Computed values

Task: estimate the HSE06 result for CuFrCl₆ in P1̄, #2.
Answer: theoretical energy gap 1.79 eV

Q: What does r2SCAN give for AlAu₇ in Fm3̄m, #225?
A: The real permittivity ε′ at 633 nm is -11 and the imaginary part of the dielectric function at 633 nm is 8.1.

Q: What does r2SCAN give for W₃Nb₃Ta₂ in Immm, #71 (remark: metallic, and in good metals electrons carry most of the heat)?
A: The bulk/shear modulus ratio is 3.29, the compressional wave velocity is 4.70 km s⁻¹, the shear sound velocity is 2.19 km s⁻¹, the vm is 2.46 km s⁻¹, the Debye temperature (ΘD) is 284 K and the minimum phonon thermal conductivity is 0.76 W/mK.

Q: What does HSE06 give for HgGeI4 in C2/m?
A: The theoretical minimum direct band gap is 2.23 eV, the theoretical band gap including spin-orbit coupling is 1.53 eV and the theoretical direct band gap with SOC is 2.06 eV.

Task: estimate the r2SCAN+rVV10 result for C15H16Cl2N2Pd in P-1.
Answer: electron effective mass 11.00 m0

Task: estimate the r2SCAN+rVV10 shifted to the HSE06 gap result for C₉H₁₀ in P2₁/c, #14.
Answer: refractive index nb at 589 nm 1.67, principal refractive index at 589 nm (33° from a) 1.80 and principal index of refraction at λ = 589 nm with vibration direction 50° from c 2.09

Task: estimate the r2SCAN result for LiAcIr2Ga2 in P-3m1.
Answer: 450 nm reflectance 60 %, 550 nm reflectance 63 %, 633 nm reflectance 66 % and 650 nm reflectance 66 %

Q: What does r2SCAN+rVV10 give for C₈H₆CuN₈ in C2/c, #15?
A: The effective density of states in the valence band at 300 K is 3.9e+20 cm^-3, the energy separation to the next valence band of the same spin is 0.00 eV and the magnitude of the VBM offset between spin channels is 0.04 eV.

Task: estimate the r2SCAN+U result for Cu₂YKO₄ in P4/mmm, #123.
Answer: E_f -1.94 eV atom⁻¹

Q: What does r2SCAN give for PtCeH₅ in Imm2, #44?
A: The V/N is 10.3 A^3/atom.

Q: What does r2SCAN give for RuFeLa₂As₂O₂ in P4̄m2, #115?
A: The EFG Vzz (La) is 3.68 ×10²¹ V/m², the electric field gradient asymmetry η at the lanthanum nucleus is 0.04, the La quadrupolar coupling magnitude is 18.4 MHz, the La NQR frequency ν_NQR (highest line) is 3.93 MHz, the EFG Vzz (Fe) is 1.63 ×10²¹ V/m² and the electric field gradient asymmetry η at the iron nucleus is 0.00.

Q: What does r2SCAN give for VBeLa₃S₇ in P6₃, #173?
A: The rigidity modulus is 29.7 GPa, the Young's modulus E is 76.3 GPa, the transverse contraction ratio is 0.29, the density ρ is 4.33 g/cm³, the bulk modulus is 59.4 GPa and the universal anisotropy index A^U is 0.09.

Task: estimate the r2SCAN result for Ti3Ta2Nb3 in Immm.
Answer: occupation n_3d per Ti atom 2.8, DOS-weighted average of E − EF over occupied Ti 3d states -1.23 eV, occupation n_5d per Ta atom 4.1, DOS-weighted average of E − EF over occupied Ta 5d states -1.71 eV, occupation n_4d per Nb atom 4.4 and DOS-weighted average of E − EF over occupied Nb 4d states -1.59 eV

Q: What does r2SCAN give for ZnAg₃La₄ in P4/mmm, #123?
A: The rigidity modulus is 20.1 GPa, the Young's modulus E is 53.6 GPa, the transverse contraction ratio is 0.33, the density ρ is 7.15 g/cm³, the bulk modulus is 53.3 GPa and the universal anisotropy index A^U is 0.43.

Task: estimate the r2SCAN+rVV10 result for GeH₃Cl (chlorogermane) in Cmc2₁, #36.
Answer: minimum germanium–hydrogen bond distance d_min 1.51 angstrom and minimum germanium–chlorine bond distance d_min 2.21 angstrom

Q: What does r2SCAN+rVV10 give for Al₂P₂Se₆ in R3, #146?
A: The avg. Bader vol. (Al) is 5.7 Å³, the avg. Bader vol. (P) is 17.0 Å³ and the avg. Bader vol. (Se) is 30.4 Å³.